DFT results

PbBiSbB2O7 in R3 / DFT (r2SCAN) / volume per atom: 14 A^3/atom